Relaxed structures from a DFT study of C on Al's site at the threading edge (a-type) dislocation in AlN (P63mc)

They can include metastable forms and reference structures, such as a clean host or a free molecule. Learned potentials proposed many of the starting structures, and made any amorphous part.

The defect in the dipole's cell (Al339CN340, charge -2, net moment 1 μB), relaxed in r2SCAN:
680
Lattice="26.4386 0 -0.0002 1.6211 26.9622 -0.0001 0 0 9.9566" pbc="T T T"
N 8.978 9.05 1.823
N 20.826 19.063 1.829
N 23.582 19.311 1.756
N 20.035 21.892 1.849
N 22.191 0.113 1.891
N 18.912 0.16 1.904
N 15.596 0.347 1.897
N 25.51 0.251 1.9
N 2.401 0.445 1.894
N 5.713 0.612 1.897
N 12.28 0.554 1.897
N 8.995 0.667 1.899
N 20.575 2.798 1.895
N 23.808 2.819 1.895
N 0.649 2.944 1.898
N 17.33 2.881 1.899
N 3.969 3.121 1.898
N 14.032 3.058 1.899
N 7.329 3.317 1.901
N 10.679 3.285 1.901
N 19.016 5.503 1.894
N 22.19 5.474 1.892
N 25.374 5.527 1.894
N 15.813 5.617 1.9
N 2.165 5.662 1.9
N 12.533 5.83 1.907
N 5.466 5.88 1.908
N 8.983 6.244 1.934
N 20.661 8.186 1.885
N 23.719 8.195 1.884
N 17.619 8.268 1.886
N 26.768 8.294 1.885
N 14.626 8.439 1.884
N 3.327 8.48 1.881
N 11.747 8.716 1.861
N 6.201 8.761 1.857
N 22.188 10.9 1.875
N 19.211 10.952 1.878
N 25.166 10.969 1.875
N 1.671 11.146 1.877
N 16.266 11.112 1.88
N 13.364 11.347 1.876
N 4.581 11.376 1.872
N 7.481 11.612 1.86
N 10.476 11.6 1.861
N 20.718 13.635 1.866
N 23.658 13.643 1.863
N 17.792 13.785 1.874
N 26.57 13.826 1.869
N 3.054 14.024 1.873
N 14.888 14.012 1.878
N 5.983 14.227 1.871
N 11.967 14.218 1.874
N 8.978 14.293 1.871
N 22.199 16.319 1.851
N 19.297 16.437 1.858
N 25.046 16.512 1.852
N 1.538 16.677 1.868
N 16.406 16.685 1.877
N 4.476 16.87 1.873
N 13.47 16.871 1.878
N 7.471 16.969 1.876
N 10.483 16.969 1.877
N 17.997 19.347 1.872
N 26.423 19.305 1.854
N 2.912 19.508 1.865
N 15.044 19.525 1.879
N 5.931 19.626 1.877
N 12.03 19.634 1.881
N 8.982 19.668 1.881
N 16.865 22.108 1.878
N 27.536 22.075 1.864
N 4.26 22.229 1.882
N 7.413 22.316 1.885
N 10.562 22.326 1.887
N 13.71 22.255 1.886
N 22.144 24.348 1.913
N 25.557 24.478 1.899
N 18.759 24.601 1.893
N 2.475 24.742 1.886
N 15.457 24.811 1.892
N 5.75 24.9 1.89
N 12.21 24.946 1.893
N 8.986 24.976 1.892
C 23.294 20.732 2.059
N 24.248 21.623 2.103
Al 22.225 18.083 2.438
Al 26.072 21.051 2.417
Al 23.906 23.538 2.423
Al 22.193 1.92 2.468
Al 18.944 1.965 2.475
Al 25.465 2.042 2.475
Al 15.652 2.14 2.475
Al 2.339 2.227 2.476
Al 5.674 2.409 2.476
Al 12.324 2.353 2.476
Al 8.998 2.478 2.476
Al 20.598 4.594 2.476
Al 23.79 4.614 2.476
Al 0.575 4.731 2.479
Al 17.395 4.676 2.479
Al 14.139 4.845 2.482
Al 3.852 4.903 2.482
Al 7.224 5.106 2.499
Al 10.796 5.068 2.506
Al 19.114 7.299 2.481
Al 22.192 7.27 2.48
Al 25.275 7.323 2.481
Al 16.058 7.41 2.485
Al 1.899 7.451 2.484
Al 4.894 7.64 2.486
Al 13.06 7.596 2.487
Al 7.71 7.938 2.496
Al 10.22 7.903 2.491
Al 20.686 9.979 2.479
Al 23.697 9.989 2.478
Al 17.691 10.066 2.481
Al 26.691 10.093 2.479
Al 14.738 10.239 2.481
Al 3.203 10.279 2.479
Al 6.107 10.531 2.477
Al 11.835 10.495 2.477
Al 8.974 10.747 2.476
Al 19.217 12.742 2.476
Al 22.191 12.686 2.473
Al 25.162 12.761 2.473
Al 1.651 12.948 2.473
Al 16.278 12.91 2.478
Al 13.367 13.139 2.478
Al 4.573 13.162 2.477
Al 7.492 13.362 2.48
Al 10.455 13.352 2.481
Al 20.715 15.414 2.468
Al 23.674 15.42 2.47
Al 17.79 15.578 2.474
Al 26.565 15.627 2.465
Al 3.053 15.817 2.474
Al 14.887 15.81 2.478
Al 5.992 16.003 2.477
Al 11.953 15.995 2.48
Al 8.975 16.064 2.48
Al 19.346 18.218 2.466
Al 25.038 18.3 2.455
Al 1.492 18.47 2.469
Al 16.472 18.486 2.475
Al 4.442 18.66 2.47
Al 13.511 18.66 2.478
Al 7.46 18.752 2.476
Al 10.496 18.752 2.478
Al 21.334 20.741 2.539
Al 18.374 21.122 2.46
Al 2.712 21.291 2.455
Al 15.248 21.308 2.468
Al 5.85 21.411 2.47
Al 12.116 21.42 2.472
Al 8.985 21.455 2.473
Al 20.376 23.647 2.46
Al 27.299 23.829 2.456
Al 17.058 23.888 2.464
Al 4.14 24.007 2.465
Al 13.803 24.043 2.47
Al 7.378 24.103 2.47
Al 10.588 24.116 2.472
Al 22.175 26.193 2.466
Al 25.492 26.289 2.457
Al 18.842 26.39 2.471
Al 2.392 26.516 2.471
Al 15.523 26.602 2.471
Al 5.704 26.687 2.471
Al 12.237 26.743 2.472
Al 8.981 26.772 2.472
N 7.68 7.844 4.346
N 10.254 7.82 4.345
N 8.973 10.717 4.333
N 20.701 15.375 4.343
N 23.685 15.376 4.342
N 22.24 18.012 4.299
N 19.319 18.17 4.337
N 24.992 18.248 4.33
N 26.059 21.106 4.324
N 18.94 1.994 4.387
N 22.194 1.96 4.383
N 25.473 2.085 4.383
N 15.646 2.169 4.387
N 2.345 2.264 4.385
N 5.681 2.44 4.391
N 12.316 2.383 4.391
N 8.998 2.503 4.391
N 20.598 4.613 4.381
N 23.791 4.637 4.381
N 17.395 4.693 4.384
N 0.575 4.755 4.383
N 3.85 4.928 4.388
N 14.139 4.867 4.389
N 7.238 5.137 4.396
N 10.771 5.107 4.396
N 19.117 7.298 4.374
N 22.192 7.271 4.374
N 25.272 7.323 4.373
N 1.886 7.444 4.371
N 16.07 7.401 4.373
N 4.862 7.616 4.365
N 13.089 7.572 4.367
N 17.684 10.048 4.369
N 20.683 9.966 4.367
N 23.699 9.976 4.367
N 26.697 10.075 4.367
N 14.73 10.216 4.37
N 3.209 10.257 4.367
N 6.111 10.502 4.356
N 11.83 10.466 4.36
N 19.202 12.716 4.361
N 22.19 12.662 4.358
N 25.176 12.732 4.358
N 1.668 12.921 4.363
N 16.259 12.883 4.367
N 4.588 13.139 4.363
N 13.351 13.114 4.367
N 7.5 13.34 4.355
N 10.446 13.329 4.356
N 17.767 15.545 4.36
N 26.581 15.59 4.352
N 3.065 15.798 4.362
N 14.869 15.784 4.368
N 6.003 15.985 4.362
N 8.975 16.049 4.363
N 11.942 15.976 4.365
N 1.473 18.462 4.357
N 16.46 18.461 4.365
N 4.444 18.646 4.365
N 13.503 18.645 4.37
N 7.464 18.744 4.369
N 10.494 18.743 4.37
N 21.318 20.687 4.381
N 18.355 21.119 4.382
N 2.721 21.293 4.365
N 15.24 21.308 4.379
N 5.856 21.415 4.374
N 12.115 21.422 4.378
N 8.988 21.458 4.376
N 23.922 23.594 4.351
N 20.373 23.669 4.387
N 17.049 23.91 4.383
N 27.31 23.877 4.371
N 4.151 24.032 4.377
N 7.384 24.121 4.38
N 10.589 24.131 4.381
N 13.799 24.06 4.382
N 22.174 26.234 4.386
N 18.834 26.422 4.387
N 25.501 26.359 4.372
N 2.403 26.562 4.381
N 15.514 26.632 4.386
N 5.713 26.718 4.384
N 8.985 26.796 4.385
N 12.234 26.767 4.386
Al 12.547 5.833 4.943
Al 5.447 5.886 4.941
Al 8.975 6.296 4.864
Al 8.975 8.991 4.945
Al 22.198 16.288 4.939
Al 20.842 19.024 4.945
Al 22.199 0.137 4.962
Al 18.927 0.169 4.958
Al 25.503 0.278 4.959
Al 15.605 0.364 4.962
Al 2.393 0.468 4.963
Al 5.708 0.63 4.961
Al 12.282 0.572 4.961
Al 8.994 0.683 4.961
Al 20.579 2.808 4.962
Al 23.808 2.834 4.961
Al 17.337 2.892 4.961
Al 0.643 2.963 4.961
Al 3.962 3.142 4.961
Al 14.037 3.075 4.96
Al 7.326 3.337 4.955
Al 10.679 3.309 4.955
Al 19.023 5.506 4.962
Al 22.191 5.478 4.962
Al 25.369 5.534 4.961
Al 15.827 5.621 4.959
Al 2.151 5.671 4.958
Al 20.663 8.18 4.966
Al 23.719 8.19 4.965
Al 17.624 8.258 4.967
Al 26.764 8.287 4.965
Al 14.633 8.422 4.968
Al 3.318 8.466 4.966
Al 6.203 8.726 4.959
Al 11.744 8.681 4.959
Al 19.206 10.938 4.967
Al 22.189 10.889 4.966
Al 25.173 10.957 4.965
Al 1.678 11.131 4.965
Al 16.258 11.093 4.968
Al 13.353 11.324 4.967
Al 4.589 11.357 4.965
Al 7.489 11.585 4.965
Al 10.462 11.572 4.965
Al 20.712 13.616 4.962
Al 23.666 13.624 4.962
Al 17.781 13.766 4.966
Al 26.583 13.809 4.96
Al 3.063 14.014 4.964
Al 14.874 13.991 4.967
Al 5.991 14.212 4.966
Al 11.953 14.199 4.968
Al 8.974 14.28 4.966
Al 19.291 16.417 4.962
Al 25.059 16.482 4.955
Al 1.532 16.681 4.961
Al 16.4 16.667 4.964
Al 4.476 16.862 4.965
Al 13.463 16.856 4.969
Al 7.469 16.962 4.967
Al 10.478 16.96 4.969
Al 23.503 19.182 5.045
Al 18.019 19.33 4.96
Al 26.349 19.344 4.951
Al 2.883 19.508 4.966
Al 15.054 19.514 4.968
Al 5.917 19.624 4.967
Al 12.032 19.629 4.969
Al 8.977 19.667 4.968
Al 24.381 21.836 5.032
Al 20.087 21.865 4.992
Al 16.879 22.113 4.969
Al 27.513 22.09 4.972
Al 4.239 22.236 4.963
Al 7.404 22.323 4.965
Al 10.561 22.332 4.966
Al 13.716 22.261 4.967
Al 22.179 24.371 4.956
Al 25.563 24.548 4.969
Al 18.781 24.61 4.961
Al 2.46 24.766 4.963
Al 15.466 24.827 4.962
Al 5.74 24.916 4.962
Al 8.983 24.989 4.963
Al 12.211 24.959 4.963
N 11.746 8.715 6.839
N 6.201 8.762 6.835
N 8.978 9.05 6.802
N 7.481 11.613 6.838
N 10.475 11.6 6.84
N 20.707 13.608 6.841
N 23.659 13.625 6.84
N 26.572 13.823 6.85
N 5.982 14.228 6.849
N 8.977 14.293 6.849
N 22.172 16.237 6.804
N 19.284 16.416 6.842
N 25.044 16.491 6.838
N 1.526 16.69 6.843
N 20.793 18.989 6.804
N 17.989 19.34 6.846
N 26.344 19.338 6.814
N 24.375 21.931 6.843
N 22.195 0.132 6.88
N 18.915 0.163 6.871
N 15.601 0.341 6.875
N 25.521 0.279 6.87
N 2.403 0.449 6.872
N 5.714 0.612 6.875
N 12.282 0.551 6.876
N 8.995 0.667 6.877
N 20.574 2.802 6.873
N 23.809 2.826 6.874
N 17.33 2.881 6.874
N 0.653 2.952 6.873
N 3.97 3.123 6.876
N 14.033 3.055 6.877
N 7.329 3.317 6.88
N 10.679 3.284 6.879
N 19.015 5.503 6.872
N 22.189 5.476 6.87
N 25.375 5.529 6.872
N 15.813 5.616 6.877
N 2.167 5.665 6.877
N 12.534 5.829 6.885
N 5.468 5.881 6.886
N 8.983 6.244 6.912
N 20.66 8.184 6.863
N 23.72 8.193 6.862
N 17.618 8.266 6.864
N 26.769 8.294 6.863
N 14.625 8.438 6.862
N 3.328 8.481 6.859
N 19.207 10.943 6.855
N 22.188 10.893 6.853
N 25.167 10.964 6.853
N 1.672 11.146 6.856
N 16.264 11.109 6.858
N 13.363 11.346 6.854
N 4.581 11.378 6.85
N 17.787 13.777 6.852
N 3.051 14.029 6.851
N 14.886 14.011 6.857
N 11.966 14.218 6.852
N 16.401 16.683 6.855
N 4.472 16.872 6.851
N 13.467 16.872 6.856
N 7.468 16.969 6.854
N 10.481 16.969 6.856
N 23.414 19.153 6.911
N 2.887 19.51 6.851
N 15.041 19.525 6.856
N 5.921 19.624 6.856
N 12.028 19.634 6.859
N 8.978 19.668 6.859
N 20.156 21.833 6.902
N 16.896 22.097 6.873
N 27.521 22.077 6.853
N 4.25 22.225 6.859
N 7.411 22.314 6.864
N 10.563 22.325 6.866
N 13.717 22.253 6.868
N 22.144 24.375 6.864
N 18.776 24.58 6.876
N 25.611 24.578 6.864
N 2.481 24.75 6.866
N 15.463 24.805 6.872
N 5.75 24.899 6.868
N 12.211 24.944 6.872
N 8.986 24.975 6.871
Al 20.695 15.375 7.446
Al 23.669 15.4 7.441
Al 26.561 15.628 7.445
Al 3.043 15.827 7.45
Al 22.162 17.957 7.441
Al 19.316 18.197 7.446
Al 24.954 18.31 7.435
Al 1.43 18.498 7.442
Al 21.584 20.576 7.412
Al 18.432 21.096 7.445
Al 15.262 21.305 7.448
Al 5.842 21.411 7.448
Al 20.433 23.633 7.446
Al 27.29 23.838 7.442
Al 17.072 23.881 7.447
Al 4.138 24.006 7.446
Al 13.807 24.041 7.449
Al 7.377 24.102 7.449
Al 18.853 26.379 7.447
Al 2.392 26.523 7.449
Al 15.526 26.598 7.45
Al 5.704 26.687 7.449
Al 22.191 1.932 7.456
Al 18.943 1.965 7.452
Al 15.655 2.136 7.453
Al 25.473 2.057 7.455
Al 2.34 2.23 7.455
Al 5.674 2.409 7.454
Al 12.326 2.351 7.455
Al 8.998 2.477 7.454
Al 20.597 4.596 7.456
Al 23.79 4.619 7.456
Al 0.578 4.736 7.458
Al 17.394 4.675 7.456
Al 14.139 4.844 7.46
Al 3.854 4.904 7.46
Al 7.225 5.106 7.477
Al 10.797 5.067 7.484
Al 19.113 7.298 7.459
Al 22.192 7.27 7.458
Al 25.276 7.324 7.459
Al 16.057 7.409 7.463
Al 1.901 7.452 7.462
Al 4.894 7.641 7.465
Al 13.06 7.595 7.466
Al 7.709 7.938 7.474
Al 10.22 7.902 7.469
Al 20.684 9.976 7.457
Al 23.697 9.986 7.456
Al 17.688 10.061 7.459
Al 26.692 10.091 7.457
Al 14.736 10.237 7.459
Al 3.204 10.279 7.457
Al 6.107 10.532 7.455
Al 11.834 10.495 7.455
Al 8.974 10.747 7.454
Al 19.208 12.728 7.454
Al 22.189 12.676 7.45
Al 25.165 12.754 7.451
Al 1.652 12.949 7.452
Al 16.273 12.906 7.456
Al 13.365 13.138 7.457
Al 4.571 13.165 7.454
Al 7.491 13.363 7.458
Al 10.454 13.352 7.459
Al 17.777 15.568 7.453
Al 14.882 15.809 7.456
Al 5.988 16.005 7.456
Al 11.951 15.995 7.459
Al 8.972 16.065 7.458
Al 16.465 18.486 7.452
Al 4.423 18.662 7.452
Al 13.508 18.66 7.456
Al 7.454 18.753 7.455
Al 10.493 18.753 7.456
Al 25.929 21.118 7.502
Al 2.685 21.295 7.451
Al 12.119 21.419 7.451
Al 8.984 21.454 7.451
Al 23.963 23.575 7.535
Al 10.589 24.115 7.45
Al 22.178 26.195 7.456
Al 25.512 26.329 7.469
Al 12.239 26.742 7.451
Al 8.982 26.772 7.451
N 1.887 7.445 9.35
N 4.863 7.616 9.343
N 13.089 7.572 9.345
N 7.68 7.844 9.324
N 10.254 7.82 9.324
N 17.683 10.046 9.348
N 20.682 9.964 9.346
N 23.699 9.974 9.345
N 26.698 10.074 9.345
N 14.73 10.217 9.348
N 3.209 10.257 9.345
N 6.112 10.501 9.334
N 11.83 10.467 9.338
N 8.973 10.717 9.311
N 19.198 12.71 9.341
N 22.189 12.657 9.337
N 25.177 12.728 9.337
N 1.666 12.921 9.342
N 16.258 12.883 9.346
N 4.589 13.136 9.34
N 13.351 13.114 9.345
N 7.501 13.34 9.333
N 10.446 13.33 9.334
N 20.694 15.355 9.328
N 23.681 15.364 9.322
N 17.766 15.545 9.339
N 26.571 15.595 9.335
N 3.069 15.788 9.339
N 14.87 15.785 9.346
N 6.003 15.984 9.341
N 8.975 16.05 9.342
N 11.943 15.977 9.344
N 22.194 17.935 9.308
N 19.323 18.174 9.323
N 24.961 18.267 9.315
N 1.479 18.427 9.33
N 16.465 18.462 9.344
N 4.445 18.644 9.343
N 13.507 18.646 9.349
N 7.464 18.744 9.347
N 10.496 18.744 9.349
N 21.604 20.612 9.3
N 26.128 21 9.326
N 23.873 23.912 9.346
N 18.926 2.011 9.365
N 22.194 1.964 9.366
N 25.483 2.095 9.365
N 15.644 2.169 9.365
N 2.347 2.265 9.364
N 5.682 2.44 9.369
N 12.316 2.382 9.369
N 8.998 2.502 9.37
N 20.597 4.614 9.361
N 23.792 4.637 9.361
N 17.391 4.698 9.362
N 0.578 4.759 9.362
N 3.851 4.928 9.367
N 14.139 4.867 9.367
N 7.239 5.137 9.374
N 10.771 5.106 9.374
N 19.116 7.298 9.353
N 22.192 7.271 9.352
N 25.272 7.323 9.352
N 16.068 7.402 9.352
N 18.436 21.096 9.355
N 2.739 21.295 9.352
N 15.264 21.305 9.357
N 5.862 21.415 9.352
N 12.123 21.422 9.356
N 8.992 21.458 9.354
N 20.411 23.667 9.365
N 17.064 23.902 9.361
N 27.302 23.873 9.356
N 4.153 24.033 9.357
N 7.386 24.121 9.358
N 10.591 24.13 9.359
N 13.804 24.057 9.36
N 22.124 26.298 9.372
N 18.833 26.418 9.363
N 25.537 26.395 9.378
N 2.407 26.562 9.361
N 15.516 26.627 9.364
N 5.715 26.719 9.362
N 8.986 26.796 9.363
N 12.235 26.765 9.364
Al 23.419 19.249 9.746
Al 8.974 6.296 9.842
Al 22.197 0.119 9.921
Al 18.909 0.193 9.938
Al 25.514 0.286 9.941
Al 15.605 0.361 9.938
Al 2.394 0.466 9.939
Al 5.709 0.63 9.939
Al 12.284 0.57 9.939
Al 8.995 0.682 9.939
Al 20.577 2.806 9.938
Al 23.809 2.831 9.937
Al 17.331 2.9 9.94
Al 0.647 2.967 9.941
Al 3.963 3.142 9.939
Al 14.036 3.075 9.938
Al 7.326 3.337 9.933
Al 10.679 3.308 9.933
Al 19.022 5.506 9.94
Al 22.191 5.477 9.941
Al 25.37 5.534 9.939
Al 15.825 5.623 9.938
Al 2.152 5.672 9.936
Al 12.546 5.834 9.922
Al 5.447 5.886 9.92
Al 20.663 8.179 9.944
Al 23.719 8.189 9.943
Al 17.623 8.258 9.946
Al 26.764 8.287 9.944
Al 14.632 8.423 9.947
Al 3.319 8.466 9.945
Al 6.203 8.725 9.937
Al 11.743 8.682 9.938
Al 8.975 8.991 9.924
Al 19.205 10.934 9.947
Al 22.189 10.885 9.944
Al 25.173 10.954 9.943
Al 1.678 11.131 9.943
Al 16.258 11.093 9.947
Al 13.353 11.325 9.945
Al 4.59 11.356 9.943
Al 7.489 11.585 9.943
Al 10.462 11.572 9.943
Al 20.708 13.603 9.944
Al 23.668 13.617 9.939
Al 17.78 13.766 9.944
Al 26.58 13.811 9.936
Al 3.065 14.009 9.941
Al 14.874 13.992 9.945
Al 5.991 14.211 9.944
Al 11.953 14.199 9.946
Al 8.975 14.28 9.944
Al 22.192 16.247 9.944
Al 19.293 16.414 9.938
Al 25.042 16.497 9.917
Al 1.537 16.668 9.935
Al 16.401 16.667 9.944
Al 4.475 16.861 9.941
Al 13.463 16.857 9.947
Al 7.469 16.962 9.945
Al 10.478 16.96 9.947
Al 20.854 19.011 9.922
Al 18.026 19.327 9.944
Al 26.361 19.324 9.917
Al 2.875 19.506 9.93
Al 15.059 19.513 9.948
Al 5.916 19.624 9.942
Al 12.035 19.629 9.948
Al 8.978 19.667 9.946
Al 20.222 21.837 9.895
Al 16.921 22.103 9.933
Al 27.472 22.058 9.908
Al 4.243 22.236 9.938
Al 7.408 22.323 9.942
Al 10.566 22.332 9.943
Al 13.729 22.258 9.942
Al 22.202 24.425 9.919
Al 25.515 24.523 9.919
Al 18.798 24.599 9.933
Al 2.449 24.756 9.932
Al 15.473 24.821 9.939
Al 5.74 24.916 9.939
Al 8.984 24.989 9.941
Al 12.214 24.957 9.941
